Formula  Case  Functional  Remark  Result
amorphous HfO$_{2}$ surface with an OH density of 6.7 nm⁻²  H2O adsorbed on a full inhibitor layer of butyltrihydroxysilane (bound by Si(nBu)(OH)3 + OH* → SiC4H11O3* + H2O; 4.2 per nm²), 1.19 nm² supercell  HSE06-D3(BJ)//r2SCAN+rVV10  r2SCAN+rVV10 missed its lab check on layers' densities and losses; one patch of a glass that a learned potential made; the reference surface relaxed to a lower form  molecular adsorption energy (negative if bound) -0.75 eV
amorphous WO3 with 4.1 OH per nm² (a model of tungsten's native oxide), carrying the product of O-H* + Ru(cymene)(chd) → O-Ru(chd)(cymene·H)*  reaction Ru(chd)(cymene·H)* + H2 → RuH(chd)* + cymene·H2 (with further changes of bonds), 1.46 nm² supercell, gas pressure 10 Pa  transition-state theory on r2SCAN+rVV10  not checked against measurements; a lower path may exist; one patch of a glass that a learned potential made  Arrhenius activation energy of the reaction from the adsorbed state (250 °C) 1.08 eV; log10 of the prefactor of the reaction from the adsorbed state in s⁻¹ (250 °C) 11.2; log10 of the rate constant of the reaction from the adsorbed state in s⁻¹ (250 °C) 0.9; log10 of the reaction probability per collision (250 °C) -11.5
(OH + H)/Si(100)-(2×1) (1 OH and 1 H per dimer, all OH on the same side of the row)  MoOCl4 adsorbed, 1.18 nm² supercell  transition-state theory on HSE06-D3(BJ)//r2SCAN+rVV10  not checked against measurements; an electron probably moves on adsorption; its electronic state is in doubt  Arrhenius activation energy of molecular desorption (250 °C) 1.29 eV; log10 of the rate constant of molecular desorption in s⁻¹ (150 °C) 1.6; log10 of the rate constant of molecular desorption in s⁻¹ (250 °C) 4.6; log10 of the rate constant of molecular desorption in s⁻¹ (350 °C) 6.6; log10 of the rate constant of molecular desorption in s⁻¹ (450 °C) 8.0
amorphous MoO$_{3}$ slab with a surface OH density of 4.1 per nm², modeling the native oxide on molybdenum  reaction O-H* + Hf(MeCp)2Me2 → O-Hf(MeCp)2Me* + CH4 (Hf(MeCp)2Me2 = dimethylbis(methylcyclopentadienyl)hafnium), 1.46 nm² supercell  HSE06-D3(BJ)//r2SCAN+rVV10  not checked against measurements; one patch of a glass that a learned potential made  reaction energy (from the separated reactants to the separated products) -2.68 eV
clean Cu(111) surface  reaction Mo(C6H6)2 → C12H11Mo* + H* (by C-H scission), 0.88 nm² supercell, gas pressure 10 Pa  transition-state theory on r2SCAN+rVV10  this method missed its lab check on sticking probabilities; a higher saddle may lie on the way  log10 of the prefactor of the reaction from the adsorbed state in s⁻¹ (250 °C) 13.1
clean W(110) surface  reaction C11H26NSi* + H2O → C11H27NSi + OH* at a full inhibitor layer of (dimethylamino)dimethyl(octyl)silane (bound by SiMe2(nOct)(NMe2) → SiC11H26N* + CH3*; 1.3 per nm²), 1.48 nm² supercell  r2SCAN+rVV10  crowded by its periodic images  Bader charge of the reacting Si atom at the transition state 1.88 e; Bader charge of the reacting C atom at the transition state -0.69 e; Bader charge of the reacting N atom at the transition state -1.43 e; Bader charge of the reacting O atom at the transition state -1.16 e; Bader charge of the reacting H atom at the transition state 0.20 e
clean TiN(100)  reaction CCTBA → Co2(CO)5(C6H10)* + CO* (CCTBA = dicobalt hexacarbonyl tert-butylacetylene) at a full inhibitor layer of aniline (bound by aniline → C6H6N* + ½ H2; 4.5 per nm²), less one molecule per cell,, 1.78 nm² supercell  r2SCAN+rVV10  not checked against measurements  transition-state energy (relative to the separated reactants) 0.49 eV; activation barrier (from the adsorbed state) 1.35 eV; shift of the transition-state energy by the inhibitor (inhibited less uninhibited surface, each at its best site) 2.47 eV; reaction energy (from the separated reactants to the adsorbed products) 0.46 eV
wurtzite CoO(0001) with 5.7 bridging OH per nm² (a model of cobalt's native oxide)  reaction O-H* + Ru(tmm)(CO)3 → O-Ru(CO)3(tmm·H)* (Ru(tmm)(CO)3 = tricarbonyl(trimethylenemethane)ruthenium) at a full inhibitor layer of butylphosphonic acid (bound by BuPO3H2 → PC4H10O3* + H*; 2.8 per nm²), less one molecule per cell,, 1.40 nm² cell, gas at 10 Pa  transition-state theory on rev-vdW-DF2//r2SCAN+rVV10  not checked against measurements; the product can fall back, so it assumes a further step that takes 1 s; the reference layer relaxed to a lower form; this method nearly closes the oxide's gap; with estimated vibrations  log10 of the net rate per site in s⁻¹, ignoring competing reactions (150 °C) -10.2; log10 of the net rate per site in s⁻¹, ignoring competing reactions (250 °C) -10.8; log10 of the net rate per site in s⁻¹, ignoring competing reactions (350 °C) -11.3
amorphous Ta$_{2}$O$_{5}$ surface with an OH density of 4.7 nm⁻²  reaction O-H* + Ru(EtCp)(dmpd) → O-Ru(EtCp)* + Hdmpd (Ru(EtCp)(dmpd) = (2,4-dimethylpentadienyl)(ethylcyclopentadienyl)ruthenium), 1.27 nm² supercell, gas pressure 10 Pa  transition-state theory on r2SCAN+rVV10  this method missed its lab check on sticking probabilities; a lower path may exist; one patch of a glass that a learned potential made; the product can fall back, so it assumes a further step that takes 1 s; the saddle may be that of another motion; the slab has a lower form  log10 of the net rate per site in s⁻¹, ignoring competing reactions (250 °C) -4.1; log10 of the net rate per site in s⁻¹, ignoring competing reactions (350 °C) -2.6; log10 of the net rate per site in s⁻¹, ignoring competing reactions (450 °C) -1.5
amorphous Si3N4 with 4.3 NH2 and 4.3 NH per nm²  reaction C2H2N3* + H2O → triazole + OH* at a full inhibitor layer of 1,2,4-triazole (bound by triazole + NH2* → C2H2N3* + NH3; 3.4 per nm²), 1.16 nm² cell  rev-vdW-DF2//r2SCAN+rVV10  r2SCAN+rVV10 missed its lab check on layers' densities and losses; a higher saddle may lie on the way; a lower path may exist; its edge-sharing tetrahedra may be unusually reactive; one patch of a glass that a learned potential made; the slab has a lower form  activation barrier (from the adsorbed state) 2.25 eV; transition-state energy (relative to the separated reactants) 1.54 eV
uncovered Cu(111) compared with a SiOCH surrogate, methylated amorphous SiO$_{2}$ carrying 2.8 Si-bound CH$_{3}$ and 1.4 OH per nm²  initial uptake of (cyclopentadienyl)trimethoxohafnium with no inhibitor, under 10 Pa of precursor  transition-state theory on optB88-vdW//r2SCAN+rVV10 (no better than guessing on published processes)  r2SCAN+rVV10 missed its lab check on sticking probabilities; first steps on ideal surfaces, not a film's selectivity; one patch of a glass that a learned potential made; the limits are for a further step that takes 1 s or no time; the slab may have a lower form; this approach missed its lab check on selectivity  lower limit of log10 of the uptake rate on Cu(111) over that on SiOCH (150 °C) -5.4; lower limit of log10 of the uptake rate on Cu(111) over that on SiOCH (350 °C) -6.8
bare (010) surface plane of NiSi (Pnma indexing, shortest cell edge along b)  reaction MoO2Cl2 → MoO2Cl* + Cl*, 1.13 nm² supercell  optB88-vdW//r2SCAN+rVV10  r2SCAN+rVV10 missed its lab check on barriers; a higher saddle may lie on the way; its electronic state is in doubt; the path was followed in a higher electronic state; the saddle may be that of another motion; the slab has a lower form  transition-state energy (relative to the separated reactants) -1.83 eV
CoSi$_{2}$(111) terminating in a Si-Co-Si sandwich layer, without adsorbates  reaction MoO2Cl2 → MoO2Cl* + Cl* at a full inhibitor layer of aniline (bound by aniline → C6H6N* + H*; 3.6 per nm²), 1.10 nm² supercell, gas pressure 10 Pa  transition-state theory on r2SCAN+rVV10  not checked against measurements; from a constrained structure, not a true saddle; the inhibitors move aside, over an unknown barrier; the top may be a constrained point on the way into the layer; with estimated vibrations  Arrhenius activation energy of the reaction from the adsorbed state (400 °C) 0.89 eV; log10 of the prefactor of the reaction from the adsorbed state in s⁻¹ (400 °C) 12.2; log10 of the rate constant of the reaction from the adsorbed state in s⁻¹ (400 °C) 5.5; log10 of the reverse rate constant in s⁻¹ (400 °C) -3.8; log10 of the reaction probability per collision (400 °C) -7.5
clean Ru(0001) surface  reaction [C6H5O]* + Ru(tmm)(CO)3 → [C6H5O]Ru(tmm)(CO)2* + CO (Ru(tmm)(CO)3 = tricarbonyl(trimethylenemethane)ruthenium) at a full inhibitor layer of phenol (bound by phenol → C6H5O* + ½ H2; 2.5 per nm²), 1.57 nm² supercell  r2SCAN+rVV10  -  Bader charge of the reacting O atom at the transition state -1.19 e; Bader charge of the reacting Ru atom at the transition state 0.85 e; Bader charge of the reacting C atom at the transition state 1.14 e
Si(110), with one H on each top Si atom versus amorphous SiO2 with 4.1 OH per nm²  initial uptake of HfCl4 with no inhibitor, precursor at 10 Pa  transition-state theory on HSE06-D3(BJ)//r2SCAN+rVV10 (no better than guessing on published processes)  r2SCAN+rVV10 missed its lab check on sticking probabilities; first steps on ideal surfaces, not a film's selectivity; one patch of a glass that a learned potential made; the limits are for a further step that takes 1 s or no time; the slab has a lower form; this approach missed its lab check on selectivity  lower limit of log10 of the uptake rate on H-terminated Si(110) over that on SiO2 (150 °C) -22.7; lower limit of log10 of the uptake rate on H-terminated Si(110) over that on SiO2 (250 °C) -19.2; lower limit of log10 of the uptake rate on H-terminated Si(110) over that on SiO2 (350 °C) -16.7; upper limit of log10 of the uptake rate on H-terminated Si(110) over that on SiO2 (150 °C) -14.6; upper limit of log10 of the uptake rate on H-terminated Si(110) over that on SiO2 (250 °C) -12.6; upper limit of log10 of the uptake rate on H-terminated Si(110) over that on SiO2 (350 °C) -11.2
amorphous SiO$_{2}$ surface with an OH density of 4.1 nm⁻²  reaction C4H7O2* + H2O → nPrCOOH + OH* at a full inhibitor layer of butanoic acid (bound by nPrCOOH + OH* → C4H7O2* + H2O; 3.4 per nm²), 1.45 nm² supercell  optB88-vdW//r2SCAN+rVV10  r2SCAN+rVV10 missed its lab check on layers' densities and losses; a higher saddle may lie on the way; one patch of a glass that a learned potential made; the slab has a lower form  activation barrier (from the adsorbed state) 0.85 eV; transition-state energy (relative to the separated reactants) 0.35 eV
bare TaN(100) (cubic, distorted)  reaction Hf(OiPr)4 → C12H27HfO4* + H* (by C-H scission, on the surface's metal atoms; Hf(OiPr)4 = tetraisopropoxohafnium), 1.54 nm² supercell, gas pressure 10 Pa  transition-state theory on r2SCAN+rVV10  this method missed its lab check on sticking probabilities; a structure isn't fully relaxed; the ideal slab's distortion is peculiar to this cell  log10 of the net rate per site in s⁻¹, ignoring competing reactions (150 °C) -1.3; log10 of the net rate per site in s⁻¹, ignoring competing reactions (250 °C) 1.3; log10 of the net rate per site in s⁻¹, ignoring competing reactions (350 °C) 3.1; log10 of the net rate per site in s⁻¹, ignoring competing reactions (450 °C) 3.9
clean Mo(110) surface  reaction Mo(cht)(CO)3 → Mo(cht)(CO)2* + CO* (Mo(cht)(CO)3 = tricarbonyl(cycloheptatriene)molybdenum) at a full inhibitor layer of acetic acid (bound by AcOH → C2H3O* + O* + ½ H2; 3.9 per nm²), 1.54 nm² supercell  r2SCAN+rVV10  not checked against measurements; a structure isn't fully relaxed  reaction energy (from the separated reactants to the adsorbed products) -0.66 eV
clean Rh(111) surface  reaction [C5H14NSi]* + Ru(EtCp)2 → EtCp* + [C5H14NSi]Ru(EtCp)* (Ru(EtCp)2 = bis(ethylcyclopentadienyl)ruthenium) at a full inhibitor layer of (dimethylamino)trimethylsilane (bound by SiMe3(NMe2) → SiC5H14N* + ½ H2; 2.0 per nm²), 0.99 nm² supercell, gas pressure 10 Pa  transition-state theory on optB88-vdW//r2SCAN+rVV10  not checked against measurements; crowded by its periodic images; from a constrained structure, not a true saddle; its electronic state is in doubt; r2SCAN+rVV10's magnetism here may be an artefact; the final products' energy is unknown; with estimated vibrations  log10 of the net rate per site in s⁻¹, ignoring competing reactions (150 °C) -58.8; log10 of the net rate per site in s⁻¹, ignoring competing reactions (250 °C) -47.5; log10 of the net rate per site in s⁻¹, ignoring competing reactions (350 °C) -40.1
disordered RuO$_{2}$ layer on Ru(0001), with 3.8 OH per nm² (a model of ruthenium's native oxide)  reaction [C4H9S]* + HfCl4 → Cl* + [C4H9S]HfCl3 at a full inhibitor layer of butanethiol (bound by BuSH + OH* → C4H9S* + H2O; 3.8 per nm²), less one molecule per cell,, 1.57 nm² supercell, gas pressure 10 Pa  transition-state theory on optB88-vdW//r2SCAN+rVV10  not checked against measurements; from a constrained structure, not a true saddle; its electronic state is in doubt; one patch of a glass that a learned potential made; the reference layer relaxed to a lower form; with estimated vibrations  log10 of the rate constant of the reaction from the adsorbed state in s⁻¹ (250 °C) 7.9
amorphous TiO$_{2}$ with an OH density of 4.1 nm⁻² and an adsorbed O-Ru(cymene)(chd·H)* left by O-H* + Ru(cymene)(chd)  reaction Ru(cymene)(chd·H)* + H2 → Ru(chd·H)(H2)* + cymene (with the co-reactant's H-H bond parted), 1.46 nm² supercell  optB88-vdW//r2SCAN+rVV10  not checked against measurements; one patch of a glass that a learned potential made  reaction energy (from the separated reactants to the adsorbed products) 0.46 eV; reaction energy (from the separated reactants to the separated products) 1.63 eV; desorption energy of the gaseous product 1.17 eV
AlN(0001), with NH2 on three in four of the top Al atoms and NH3 on the rest, carrying the product of Ru(chd)(CO)3 → Ru(chd)(CO)2* + CO  reaction Ru(chd)(CO)2* + H2 → Ru(chd)(CO)(H2)* + CO (with further changes of bonds), 1.00 nm² supercell  HSE06-D3(BJ)//r2SCAN+rVV10  not checked against measurements; the polar slab has an unscreened field; the reference surface relaxed to a lower form; the surface rearranged as it relaxed  reaction energy (from the separated reactants to the adsorbed products) 1.18 eV; reaction energy (from the separated reactants to the separated products) 1.39 eV; desorption energy of the gaseous product 0.21 eV
Si$_{0.5}$Ge$_{0.5}$(100)-(2×1):H (1 H per dimer atom)  reaction Si-H* + HfCp(NMe2)3 → Si-NMe2* + HfH(C5H5)(NMe2)2 (HfCp(NMe2)3 = (cyclopentadienyl)tris(dimethylamido)hafnium), 1.22 nm² supercell  optB88-vdW//r2SCAN+rVV10  not checked against measurements; one random arrangement of the alloy  reaction energy (from the separated reactants to the adsorbed products) -0.43 eV; reaction energy (from the separated reactants to the separated products) 0.27 eV; desorption energy of the gaseous product 0.70 eV
bare tetragonal W$_{2}$N(001) (β-Mo$_{2}$N structure type)  reaction Ru(tmm)(CO)3 → C7H5O3Ru* + H* (by C-H scission, on the surface's metal atoms; Ru(tmm)(CO)3 = tricarbonyl(trimethylenemethane)ruthenium), 1.46 nm² supercell, gas pressure 10 Pa  transition-state theory on optB88-vdW//r2SCAN+rVV10  r2SCAN+rVV10 missed its lab check on sticking probabilities; assumes that the H is carried off; its electronic state is in doubt; the adsorbed molecule has a nearly broken bond; the slab has a lower form  log10 of the net rate per site in s⁻¹, ignoring competing reactions (150 °C) 4.2; log10 of the net rate per site in s⁻¹, ignoring competing reactions (250 °C) 4.2; log10 of the net rate per site in s⁻¹, ignoring competing reactions (350 °C) 4.1; log10 of the net rate per site in s⁻¹, ignoring competing reactions (450 °C) 4.1